DFT results

r²SCAN+rVV10 with HSE06 band edges run on InGa2As3 in Cc, No. 9, In vacancy defect (Vac_In), at the defect's most favorable μ limit finished: formation energy with Fermi level in mid gap = 2.52 eV
r²SCAN+rVV10 run on (1 0 0)-oriented Sr3InO surface in Pm-3m, No. 221, SrIn-terminated, with Sr2O beneath finished: work function = 2.90 eV
r²SCAN+U run on MnTiSb2O8 in Cmmm, (100) surface, ending in 2 O over MnTiSb2O4 finished: empty surface states below conduction bottom = 0.18 eV, tensile surface stress averaged over directions = 0.7 N/m
r2SCAN run on Chevrel-phase DyMo6S8 (remark: 4f levels left out) finished: computed band gap = 0.00 eV [experiment: band gap 0 eV (Chevrel phase, a metal, no gap)]